First-principles data

- NiSi₂/Zn₀.₆₇Mg₀.₃₃O/NiSi₂ stack in short circuit ((0001)-oriented wurtzite film, Si-terminated (111) electrodes), 8 cation planes thick, ordered alloy with zigzag chains of the rarer cation, fluorite-type NiSi2 strained to fit the film, abrupt single-domain model, at the interface that the polarization points toward: r2SCAN+rVV10 (remark: not checked against measurements; the film reconstructed here) film–electrode spacing, measured from the outermost cations to the first electrode plane 2.22 Å, electrode rumpling (first atomic layer) 0.25 Å, areal Bader charge density of the nearer half of the electrode -1.18 e/nm², mean QTAIM charge of the outermost O atoms in the film -1.42 e, Δz_max of the film's O beyond its outermost cations 0.36 Å
- ferroelectric Pca2_1 Hf₀.₅Zr₀.₅O₂(111) film sandwiched between Ru(0001) electrodes under short-circuit conditions, 6 cation planes thick, ordered alloy, hcp Ru strained to fit the film, abrupt single-domain model, polarization counted from cubic fluorite, with Ge in place of all the outermost cations at its top interface, polarized away from the top interface, at the interface that the polarization points away from: r2SCAN+rVV10 (remark: not checked against measurements; the film reconstructed here) film–electrode spacing, measured from the outermost cations to the first electrode plane 2.54 Å, electrode rumpling (first atomic layer) 0.23 Å, areal Bader charge density of the nearer half of the electrode 3.25 e/nm², mean QTAIM charge of the outermost O atoms in the film -1.12 e, Δz_max of the film's O beyond its outermost cations 1.38 Å
- ferroelectric Pca2_1 HfO₂(001) film sandwiched between W(110) electrodes under short-circuit conditions, 8 cation planes thick, bcc W strained to fit the film, abrupt single-domain model, polarization counted from cubic fluorite, with 1/2 O removed for each outermost cation at its top interface, polarized toward the top interface, at the interface that the polarization points away from: r2SCAN+rVV10 (remark: not checked against measurements) film–electrode spacing, measured from the outermost cations to the first electrode plane 2.78 Å, electrode rumpling (first atomic layer) 0.23 Å, areal Bader charge density of the nearer half of the electrode 3.06 e/nm², mean QTAIM charge of the outermost O atoms in the film -1.26 e, Δz_max of the film's O beyond its outermost cations 1.46 Å
- short-circuited Mo(110)/wurtzite Al₀.₆₇Sc₀.₃₃N(0001)/Mo(110) capacitor, 8 cation planes thick, ordered alloy with zigzag chains of the rarer cation, at -1% biaxial strain, bcc Mo strained to fit the film, abrupt single-domain model, at the interface that the polarization points toward: r2SCAN+rVV10 (remark: not checked against measurements; the electrode is strained by up to 5.3%; the film reconstructed here) film–electrode spacing, measured from the outermost cations to the first electrode plane 2.55 Å, electrode rumpling (first atomic layer) 0.28 Å, areal Bader charge density of the nearer half of the electrode -3.01 e/nm², mean QTAIM charge of the outermost N atoms in the film -2.19 e, Δz_max of the film's N beyond its outermost cations 0.77 Å
- a shorted capacitor of wurtzite AlN (0001) between Ru(0001) electrodes, 8 cation planes thick, hcp Ru strained to fit the film, abrupt single-domain model, with 1 N added for each outermost cation at its top interface, polarized toward the top interface, at the interface that the polarization points toward: r2SCAN+rVV10 (remark: not checked against measurements) film–electrode spacing, measured from the outermost cations to the first electrode plane 3.02 Å, electrode rumpling (first atomic layer) 0.02 Å, areal Bader charge density of the nearer half of the electrode 6.96 e/nm², mean QTAIM charge of the outermost N atoms in the film -1.77 e, Δz_max of the film's N beyond its outermost cations 1.78 Å
- short-circuited W(110)/wurtzite Al₀.₆₇Sc₀.₃₃N(0001)/W(110) capacitor, 8 cation planes thick, ordered alloy with zigzag chains of the rarer cation, bcc W strained to fit the film, abrupt single-domain model, with 1 N added for each outermost cation at its top interface, polarized toward the top interface, at the interface that the polarization points away from: r2SCAN+rVV10 (remark: not checked against measurements) film–electrode spacing, measured from the outermost cations to the first electrode plane 2.58 Å, electrode rumpling (first atomic layer) 0.25 Å, areal Bader charge density of the nearer half of the electrode 3.40 e/nm², mean QTAIM charge of the outermost N atoms in the film -2.00 e, Δz_max of the film's N beyond its outermost cations 0.91 Å
- a shorted capacitor of polar (Pca21) HfO2 (001) between Mo(110) electrodes, 8 cation planes thick, bcc Mo strained to fit the film, abrupt single-domain model, polarization counted from cubic fluorite, with 1/2 N added for each outermost cation at its top interface, polarized toward the top interface, at the interface that the polarization points toward: r2SCAN+rVV10 (remark: not checked against measurements) film–electrode spacing, measured from the outermost cations to the first electrode plane 2.64 Å, electrode rumpling (first atomic layer) 0.43 Å, areal Bader charge density of the nearer half of the electrode 4.52 e/nm², mean QTAIM charge of the outermost N atoms in the film -1.43 e, mean QTAIM charge of the outermost O atoms in the film -1.25 e, Δz_max of the film's N beyond its outermost cations 1.45 Å